First-principles data

[scalar-relativistic PBE0] Ru + Pb system (two neutral atoms in free space), ΔE = E_pair − ΣE_atom, lowest electronic state identified (remark: not checked against measurements): E_int at R = 0.4 Å = 8102.7 eV, E_int at R = 0.45 Å = 5657.6 eV, E_int at R = 0.5 Å = 4068.6 eV, E_int at R = 0.6 Å = 2258.4 eV, E_int at R = 0.7 Å = 1307.5 eV, E_int at R = 0.8 Å = 772.2 eV
[scalar-relativistic ωB97M-V] an isolated pair of neutral Sn and Hg atoms, lowest electronic state found, relative to the separate atoms (remark: not checked against measurements): E_int at R = 2.6 Å = -0.268 eV
[scalar-relativistic CCSD(T)] C + Kr system (two neutral atoms in free space), ΔE = E_pair − ΣE_atom, lowest electronic state identified (remark: not checked against measurements): E_int at R = 0.125 Å = 10187.7 eV, E_int at R = 0.15 Å = 7341.6 eV, E_int at R = 0.2 Å = 4224.3 eV, E_int at R = 0.25 Å = 2712.4 eV, E_int at R = 0.3 Å = 1862.1 eV, E_int at R = 0.35 Å = 1290.2 eV
[scalar-relativistic ωB97M-V] O + Mg system (two neutral atoms in free space), ΔE = E_pair − ΣE_atom, lowest electronic state identified (remark: not checked against measurements): E_int at R = 1.3 Å = 3.073 eV, E_int at R = 1.4 Å = 0.387 eV, E_int at R = 1.5 Å = -1.116 eV
[scalar-relativistic Hartree-Fock] an isolated pair of neutral Cl and Os atoms, lowest electronic state found, relative to the separate atoms (remark: not checked against measurements): E_int at R = 0.3 Å = 7526.4 eV, E_int at R = 0.35 Å = 5041.6 eV, E_int at R = 0.4 Å = 3488.4 eV, E_int at R = 0.45 Å = 2458.7 eV, E_int at R = 0.5 Å = 1768.6 eV, E_int at R = 0.6 Å = 979.2 eV
[scalar-relativistic MP2] Ne + Sn system (two neutral atoms in free space), ΔE = E_pair − ΣE_atom, lowest electronic state identified (remark: not checked against measurements): E_int at R = 0.2 Å = 9132.1 eV, E_int at R = 0.25 Å = 5617.5 eV, E_int at R = 0.3 Å = 3699.9 eV, E_int at R = 0.35 Å = 2581.1 eV, E_int at R = 0.4 Å = 1857.5 eV, E_int at R = 0.45 Å = 1347.9 eV
[scalar-relativistic Hartree-Fock] He + Cd system (two neutral atoms in free space), ΔE = E_pair − ΣE_atom, lowest electronic state identified (remark: not checked against measurements): E_int at R = 2.2 Å = 0.641 eV, E_int at R = 2.4 Å = 0.405 eV, E_int at R = 2.6 Å = 0.255 eV, E_int at R = 2.8 Å = 0.160 eV, E_int at R = 3 Å = 0.099 eV, E_int at R = 3.25 Å = 0.054 eV
[scalar-relativistic PBE0] In + Re system (two neutral atoms in free space), ΔE = E_pair − ΣE_atom, lowest electronic state identified (remark: not checked against measurements; lacks spin-orbit coupling, which matters here): E_int at R = 1.1 Å = 179.4 eV, E_int at R = 1.2 Å = 117.7 eV, E_int at R = 1.3 Å = 78.00 eV, E_int at R = 1.4 Å = 51.91 eV, E_int at R = 1.5 Å = 34.54 eV, E_int at R = 1.6 Å = 22.92 eV
[scalar-relativistic r2SCAN] Y + Ag system (two neutral atoms in free space), ΔE = E_pair − ΣE_atom, lowest electronic state identified (remark: not checked against measurements): E_int at R = 0.7 Å = 911.5 eV, E_int at R = 0.8 Å = 545.6 eV, E_int at R = 0.9 Å = 327.0 eV, E_int at R = 1 Å = 200.7 eV, E_int at R = 1.1 Å = 126.4 eV, E_int at R = 1.2 Å = 81.18 eV
[scalar-relativistic Hartree-Fock] V + Cu system (two neutral atoms in free space), ΔE = E_pair − ΣE_atom, lowest electronic state identified (remark: not checked against measurements): E_int at R = 1.8 Å = 3.675 eV, E_int at R = 2 Å = 1.704 eV
[scalar-relativistic r2SCAN] Xe + Bi system (two neutral atoms in free space), ΔE = E_pair − ΣE_atom, lowest electronic state identified (remark: not checked against measurements; lacks spin-orbit coupling, which matters here): E_int at R = 3.25 Å = 0.381 eV, E_int at R = 3.5 Å = 0.163 eV, E_int at R = 3.75 Å = 0.060 eV, E_int at R = 4 Å = 0.014 eV
[scalar-relativistic ωB97M-V] P + Cd system (two neutral atoms in free space), ΔE = E_pair − ΣE_atom, lowest electronic state identified (remark: not checked against measurements): E_int at R = 1.2 Å = 45.96 eV, E_int at R = 1.3 Å = 30.52 eV, E_int at R = 1.4 Å = 20.36 eV, E_int at R = 1.5 Å = 13.51 eV, E_int at R = 1.6 Å = 8.835 eV, E_int at R = 1.8 Å = 3.499 eV
[scalar-relativistic CCSD(T)] Cu + Zr system (two neutral atoms in free space), ΔE = E_pair − ΣE_atom, lowest electronic state identified (remark: not checked against measurements; less sure, as one determinant describes the pair poorly): E_int at R = 1 Å = 114.5 eV, E_int at R = 1.1 Å = 71.53 eV, E_int at R = 1.2 Å = 44.81 eV, E_int at R = 1.3 Å = 28.01 eV, E_int at R = 1.4 Å = 17.45 eV, E_int at R = 1.5 Å = 10.81 eV
[scalar-relativistic PBE0] Mo + W system (two neutral atoms in free space), ΔE = E_pair − ΣE_atom, lowest electronic state identified (remark: not checked against measurements; lacks spin-orbit coupling, which matters here): E_int at R = 1.8 Å = -1.735 eV, E_int at R = 2 Å = -2.963 eV
[scalar-relativistic r2SCAN] Ar + I system (two neutral atoms in free space), ΔE = E_pair − ΣE_atom, lowest electronic state identified (remark: not checked against measurements): E_int at R = 3.25 Å = 0.011 eV, E_int at R = 3.5 Å = -0.016 eV
[scalar-relativistic MP2] an isolated pair of neutral As and Ir atoms, lowest electronic state found, relative to the separate atoms (remark: not checked against measurements): E_int at R = 0.5 Å = 3016.8 eV, E_int at R = 0.6 Å = 1573.9 eV, E_int at R = 0.7 Å = 874.8 eV, E_int at R = 0.8 Å = 517.6 eV, E_int at R = 0.9 Å = 317.9 eV
[scalar-relativistic LDA] Cl + Te system (two neutral atoms in free space), ΔE = E_pair − ΣE_atom, lowest electronic state identified (remark: not checked against measurements): E_int at R = 1.2 Å = 68.43 eV, E_int at R = 1.3 Å = 44.66 eV, E_int at R = 1.4 Å = 28.10 eV, E_int at R = 1.5 Å = 16.76 eV, E_int at R = 1.6 Å = 9.126 eV, E_int at R = 1.8 Å = 0.781 eV
[scalar-relativistic r2SCAN] Zn + Zr system (two neutral atoms in free space), ΔE = E_pair − ΣE_atom, lowest electronic state identified (remark: not checked against measurements): E_int at R = 0.7 Å = 571.3 eV, E_int at R = 0.8 Å = 331.1 eV, E_int at R = 0.9 Å = 202.5 eV
[scalar-relativistic r2SCAN] Sr + Ru system (two neutral atoms in free space), ΔE = E_pair − ΣE_atom, lowest electronic state identified (remark: not checked against measurements): E_int at R = 1.4 Å = 25.45 eV, E_int at R = 1.5 Å = 14.59 eV, E_int at R = 1.6 Å = 7.825 eV, E_int at R = 1.8 Å = 1.455 eV, E_int at R = 2 Å = -0.778 eV, E_int at R = 2.2 Å = -1.347 eV
[scalar-relativistic Hartree-Fock] S + Zr system (two neutral atoms in free space), ΔE = E_pair − ΣE_atom, lowest electronic state identified (remark: not checked against measurements): E_int at R = 1.1 Å = 78.55 eV, E_int at R = 1.2 Å = 51.51 eV, E_int at R = 1.3 Å = 33.91 eV, E_int at R = 1.4 Å = 21.85 eV, E_int at R = 1.5 Å = 13.18 eV, E_int at R = 1.6 Å = 7.138 eV
[scalar-relativistic PBE0] Co + Ge system (two neutral atoms in free space), ΔE = E_pair − ΣE_atom, lowest electronic state identified (remark: not checked against measurements): E_int at R = 0.6 Å = 741.2 eV, E_int at R = 0.7 Å = 438.6 eV, E_int at R = 0.8 Å = 263.1 eV, E_int at R = 0.9 Å = 158.5 eV, E_int at R = 1 Å = 96.24 eV, E_int at R = 1.1 Å = 58.45 eV
[scalar-relativistic PBE0] Al + Nb system (two neutral atoms in free space), ΔE = E_pair − ΣE_atom, lowest electronic state identified (remark: not checked against measurements): E_int at R = 1.1 Å = 68.03 eV, E_int at R = 1.2 Å = 44.11 eV, E_int at R = 1.3 Å = 28.69 eV, E_int at R = 1.4 Å = 18.84 eV, E_int at R = 1.5 Å = 12.20 eV, E_int at R = 1.6 Å = 7.697 eV
[scalar-relativistic MP2] B + Hf system (two neutral atoms in free space), ΔE = E_pair − ΣE_atom, lowest electronic state identified (remark: not checked against measurements; lacks spin-orbit coupling, which matters here): E_int at R = 0.7 Å = 183.8 eV, E_int at R = 0.8 Å = 108.7 eV, E_int at R = 0.9 Å = 64.24 eV, E_int at R = 1 Å = 38.06 eV, E_int at R = 1.1 Å = 22.77 eV, E_int at R = 1.4 Å = 3.762 eV
[scalar-relativistic Hartree-Fock] O + Ar system (two neutral atoms in free space), ΔE = E_pair − ΣE_atom, lowest electronic state identified (remark: not checked against measurements): E_int at R = 2.4 Å = 0.385 eV, E_int at R = 2.6 Å = 0.185 eV, E_int at R = 2.8 Å = 0.088 eV
[scalar-relativistic Hartree-Fock] Tl + Bi system (two neutral atoms in free space), ΔE = E_pair − ΣE_atom, lowest electronic state identified (remark: not checked against measurements; lacks spin-orbit coupling, which matters here): E_int at R = 2 Å = 7.775 eV, E_int at R = 2.2 Å = 3.414 eV, E_int at R = 2.4 Å = 1.368 eV, E_int at R = 2.6 Å = 0.421 eV
[scalar-relativistic Hartree-Fock] an isolated pair of neutral Ag and W atoms, lowest electronic state found, relative to the separate atoms (remark: not checked against measurements): E_int at R = 0.4 Å = 7808.4 eV, E_int at R = 0.45 Å = 5390.6 eV, E_int at R = 0.5 Å = 3811.9 eV, E_int at R = 0.6 Å = 2058.8 eV, E_int at R = 0.7 Å = 1180.0 eV, E_int at R = 0.8 Å = 689.7 eV
[scalar-relativistic CCSD(T)] Na + Ge system (two neutral atoms in free space), ΔE = E_pair − ΣE_atom, lowest electronic state identified (remark: not checked against measurements): E_int at R = 0.45 Å = 959.7 eV, E_int at R = 0.5 Å = 707.5 eV, E_int at R = 0.6 Å = 414.7 eV, E_int at R = 0.7 Å = 252.6 eV, E_int at R = 0.8 Å = 150.8 eV, E_int at R = 0.9 Å = 90.97 eV
[scalar-relativistic CCSD(T)] Se + Os system (two neutral atoms in free space), ΔE = E_pair − ΣE_atom, lowest electronic state identified (remark: not checked against measurements; lacks spin-orbit coupling, which matters here): E_int at R = 1.8 Å = 0.307 eV, E_int at R = 2 Å = -2.631 eV
[scalar-relativistic LDA] Mo + Ag system (two neutral atoms in free space), ΔE = E_pair − ΣE_atom, lowest electronic state identified (remark: not checked against measurements): E_int at R = 0.3 Å = 11514.8 eV, E_int at R = 0.35 Å = 7915.3 eV, E_int at R = 0.4 Å = 5450.1 eV, E_int at R = 0.45 Å = 3862.0 eV, E_int at R = 0.5 Å = 2832.8 eV, E_int at R = 0.6 Å = 1621.8 eV
[scalar-relativistic LDA] H + I system (two neutral atoms in free space), ΔE = E_pair − ΣE_atom, lowest electronic state identified (remark: not checked against measurements): E_int at R = 0.05 Å = 9857.3 eV, E_int at R = 0.07 Å = 6149.4 eV, E_int at R = 0.1 Å = 3566.7 eV, E_int at R = 0.125 Å = 2468.0 eV, E_int at R = 0.15 Å = 1804.1 eV, E_int at R = 0.2 Å = 1078.5 eV
[scalar-relativistic PBE0] an isolated pair of neutral Si and Sb atoms, lowest electronic state found, relative to the separate atoms (remark: not checked against measurements): E_int at R = 2.2 Å = -2.578 eV
[scalar-relativistic PBE0] He + Mn system (two neutral atoms in free space), ΔE = E_pair − ΣE_atom, lowest electronic state identified (remark: not checked against measurements): E_int at R = 2 Å = 0.709 eV, E_int at R = 2.2 Å = 0.469 eV, E_int at R = 2.4 Å = 0.303 eV, E_int at R = 2.6 Å = 0.191 eV, E_int at R = 2.8 Å = 0.117 eV, E_int at R = 3 Å = 0.069 eV